First-principles data

1. reaction HF + [Si(OH)3(SiH2BH3)]⁻ → SiF(OH)3 + [SiH3(BH3)]⁻ in aqueous solution, undissociated solutes at 1 mol L⁻¹ in pure water, no explicit solvent molecules: ωB97M-V/C-PCM//B3LYP-D4 (remark: ωB97M-V favors borates' fluorination far too much, to judge by measurements; continuum solvation is poor at so high a charge) change in Gibbs energy on reaction at 25 °C -163.0 kJ mol⁻¹
2. reaction of Si(NH2)2(OSiH3)(NHSiH3) with H2O in water to give SiH3(NH2) and Si(OH)(NH2)2(OSiH3), undissociated solutes at 1 mol L⁻¹ in pure water, no explicit solvent molecules: PBE0-D3(BJ)/SMD//B3LYP-D4 (remark: checked against only a few measurements) change in Gibbs energy on reaction at 25 °C -33.4 kJ mol⁻¹
3. reaction of HCl with S(GeH3)(GeH2OH) in water to give GeH2Cl(OH) and SH(GeH3), undissociated solutes at 1 mol L⁻¹ in pure water, no explicit solvent molecules: r2SCAN-D4/SMD//B3LYP-D4 (remark: checked against only a few measurements) change in Gibbs energy on reaction at 25 °C -31.1 kJ mol⁻¹
4. the aqueous reaction Si(NH2)3(NHSiH3) + H2SO4 → SiH3(NH2) + Si(NH2)3(OS(O)2(OH)), undissociated molecules at 1 mol/L in pure water, no explicit solvent: ωB97M-V/C-PCM//B3LYP-D4 (remark: checked against only a few measurements) change in Gibbs energy on reaction at 25 °C -108.8 kJ mol⁻¹
5. reaction of H2O with SiH(GeH3)(SiH3)2 in water to give SiH(OH)(SiH3)2 and GeH4, undissociated solutes at 1 mol L⁻¹ in pure water, no explicit solvent molecules: LC-ωPBE-D3(BJ)/SMD//B3LYP-D4 (remark: checked against only a few measurements) change in Gibbs energy on reaction at 25 °C -35.9 kJ mol⁻¹
6. reaction of HCl with GaCl2(AsH2)(H2O) in water to give AsH3 and GaCl3(H2O), undissociated solutes at 1 mol L⁻¹ in pure water, no explicit solvent molecules: ωB97M-V/C-PCM//B3LYP-D4 (remark: checked against only a few measurements) change in Gibbs energy on reaction at 25 °C -52.5 kJ mol⁻¹
7. reaction of HF with SiCl(OSiH3)3 in water to give SiFCl(OSiH3)2 and SiH3(OH), undissociated solutes at 1 mol L⁻¹ in pure water, no explicit solvent molecules: r2SCAN-D4/SMD//B3LYP-D4 (remark: checked against only a few measurements; the continuum hydrates HF too weakly) change in Gibbs energy on reaction at 25 °C -22.8 kJ mol⁻¹
8. the aqueous reaction Si(CH3)3(OSiH3) + NH3 → Si(CH3)3(NH2) + SiH3(OH), undissociated molecules at 1 mol/L in pure water, no explicit solvent: ωB97M-V/SMD//B3LYP-D4 (remark: checked against only a few measurements) change in Gibbs energy on reaction at 25 °C 59.7 kJ mol⁻¹, ΔrE (electronic) 64.4 kJ mol⁻¹
9. reaction of H2O with SiH2(OH)(OSiH3) in water to give SiH2(OH)2 and SiH3(OH), undissociated solutes at 1 mol L⁻¹ in pure water, no explicit solvent molecules: LC-ωPBE-D3(BJ)/SMD//B3LYP-D4 (remark: checked against only a few measurements) change in Gibbs energy on reaction at 25 °C 6.6 kJ mol⁻¹
10. the aqueous reaction H2O + SiH(SiH3)(OSiH3)2 → Si(OH)(SiH3)(OSiH3)2 + H2, undissociated molecules at 1 mol/L in pure water, no explicit solvent: DLPNO-CCSD(T)/CBS//B3LYP-D4 plus ωB97M-V/SMD solvation (remark: checked against only a few measurements) change in Gibbs energy on reaction at 25 °C -90.1 kJ mol⁻¹
11. formation of Sc(OH)2(OOH)(H2O) and Sc(OH)2(NH2)(H2O) from H2O2 and Sc(OH)2(NHSc(OH)2(H2O))(H2O) in aqueous solution, undissociated solutes at 1 mol L⁻¹ in pure water, no explicit solvent molecules: r2SCAN-D4/SMD//B3LYP-D4 (remark: checked against only a few measurements) change in Gibbs energy on reaction at 25 °C -65.5 kJ mol⁻¹
12. the aqueous reaction HF + SiF3(OS(O)2(OH)) → SiF4 + H2SO4, undissociated molecules at 1 mol/L in pure water, no explicit solvent: LC-ωPBE-D3(BJ)/SMD//B3LYP-D4 (remark: checked against only a few measurements; the continuum hydrates HF too weakly) change in Gibbs energy on reaction at 25 °C -58.8 kJ mol⁻¹